PbLu15W7ReO48 (P1)
functional: r2SCANh
calculated electronic band gap: 1.9 eV